First-principles data

DFT-LDA predicts that the PdPtSe2S2 (010) surface (space group P21/c) (film 11.1 angstroms in thickness) (remark: doubtful) has a work function φ of 5.36 eV.
rev-vdW-DF2 predicts that a two-dimensional structure of GeBi2Te4 (space group R3m) (1 ML) (remark: doubtful) has an ionization potential (IP) of 5.43 eV.
DFT (PBEsol) predicts that a substitutional lithium impurity at the zinc site (LiZn) (next to 6 Ge, 4 Ti and 2 Zn) in Ti2Zn3Ge3 (space group C2/m) (1/9 substitution) has a density of electronic states g(E) within roughly 0.4 eV on either side of the Fermi level of 0.448 states/eV per atom.
DFT (PBE) predicts that the GaInNAs (11-20) surface (space group P3m1) (film 3.7 angstroms in thickness) has an ionization potential (IP) of 5.13 eV.
DFT-LDA gives MgGeO3 (space group C2/m) (remark: doubtful) a directionally averaged hole effective mass (harmonic mean) of 7.090 m₀.
DFT (PBE) gives the Na3AsS4 (001) surface (space group P-421c) (film 10.8 angstroms in thickness) a surface energy γ of 0.25 J/m^2.
PW91 predicts that a (11-20)-oriented film of ordered Ga0.5Al0.5N (~8 Å thick, outermost Al replaced by Sc) has a conduction band minimum below the vacuum level of 2.37 eV.
r2SCAN meta-GGA gives the ordered Ta0.5Nb0.5Ru (110) surface (space group P4/mmm) (film 4.3 angstroms in thickness) a surface energy γ of 2.49 J/m^2.
DFT (PBEsol) gives the AgCoAs4 (010) surface (space group P21/c) (film 6.0 angstroms in thickness) a density of electronic states g(E) within roughly 0.2 eV on either side of the Fermi level of 0.276 states/eV per atom.
PW91 predicts that the ThSi2-type BaGe2 (110) surface (film 6.7 angstroms in thickness) has a work function φ of 3.16 eV.
PBE0 predicts that the neutral copper interstitial (Cu_i) in CeSrO3 (space group P3m1) (-1.5% biaxial epitaxial strain on (0001) (ordered-phase indexing), 45-atom simulation cell) has a computed maximum gap around the Fermi energy of 1.632 eV, a computed energy gap between occupied and unoccupied states of 1.166 eV, a net spin magnetic moment per cell of 1 Bohr magnetons and a largest atomic spin magnetic moment of 0.312 Bohr magnetons.
PET-OMat-S (machine-learned potential) gives the Pd2PtFe3 (110) surface (space group P4/mmm) (film 3.8 angstroms in thickness) a surface energy γ of 1.91 J/m^2.
DFT (PBEsol) predicts that ordered Sn0.5Ge0.5 (space group R-3m) has a volume per atom of 28.5 Å³ per atom.
DFT (PBE) gives ordered Ta0.5Nb0.5Te4 (space group P422) a volume per atom of 30.2 Å³ per atom.
r2SCAN+D3(BJ) predicts that Sn2Cd2AsP3 (space group C2) (remark: doubtful: it includes the strain energy of another functional's geometry) has a ΔE_f of -0.16 eV per atom.
DFT (PBE) predicts that the (11-20) surface of Sn2SSe (space group R-3m) (4.1 Å film) has a surface energy γ of 0.13 J/m^2.
r2SCAN meta-GGA predicts that SnGe3Si8 (space group P1) (remark: doubtful) has an average electron effective mass of 0.26 m₀.
DFT (PBEsol) predicts that the rock-salt InN (001) surface (space group Fm-3m) (film 11.6 angstroms in thickness) (remark: doubtful) has a density of electronic states g(E) within roughly 0.2 eV on either side of the Fermi level of 0.072 states/eV per atom.
PET-OMat-S (machine-learned potential) predicts that Ni2LaGe2 (space group I4/mmm) has a volume per atom of 17.5 Å³ per atom.
DFT (PBEsol) predicts that the Co2SrAs2 (101) surface (space group I4/mmm) (film 7.4 angstroms in thickness) has a work function φ of 4.03 eV.
PBE+D3(BJ) gives Cd4TeSSe2 (space group Cm) a directionally averaged hole effective mass (harmonic mean) of 0.168 m₀.
r2SCAN meta-GGA gives ordered Na0.5Li0.5S (space group C2/m) (remark: doubtful) a directionally averaged hole effective mass (harmonic mean) of 1.392 m₀.
DFT (PBE) gives the wurtzite InAs (10-10) surface (space group P63mc) (film 7.5 angstroms in thickness) a conduction band minimum below the vacuum level of 4.14 eV. Experiment gives InAs (phase not stated) an electron affinity of 4.9 eV (vacuum-cleaved surface).
DFT (PBEsol) gives the AlInO3 (010) surface (space group Cc) (film 12.3 angstroms in thickness) an ionization potential (IP) of 6.54 eV.
DFT (PBE) gives the Ta2MgO6 (001) surface (space group P42/mnm) (film 9.2 angstroms in thickness) an ionization potential (IP) of 7.74 eV.
DFT (PBE) gives the (100) surface of Hf4AuCu (space group C2/m) (11.4 Å film) an average distance from each atom to its closest neighbor of 2.840 Å, a slab thickness between the outermost nuclei of 9.274 Å and a minimum distance between any two atoms of 2.764 Å.
r2SCAN meta-GGA gives the neutral helium interstitial (He_i) in 3C-SiC (54-atom simulation cell, Si-rich chemical potentials) a formation energy of 3.08 eV.
r2SCAN meta-GGA gives the InAlTl2Se4 (100) surface (space group I-42m) (film 4.0 angstroms in thickness) a conduction band minimum below the vacuum level of 4.47 eV.
HSE06 hybrid DFT predicts that Cd6SSe5 (space group Cm) has a computed maximum gap around the Fermi energy of 1.607 eV and a computed energy gap between occupied and unoccupied states of 1.607 eV.
DFT (PBEsol) gives a neutral calcium vacancy defect (VCa) in α-CaF2 (cell size N_atoms = 24) a net spin magnetic moment per cell of 2 Bohr magnetons and a largest atomic spin magnetic moment of 0.164 Bohr magnetons.
DFT (PBEsol) gives Pd2AgLi3H4 (space group Amm2) (remark: doubtful: it includes the strain energy of another functional's geometry) a ΔE_f of -0.33 eV per atom.
PW91 predicts that B2 CoHf (remark: doubtful) has a spin polarization near the Fermi level of -1.49 %.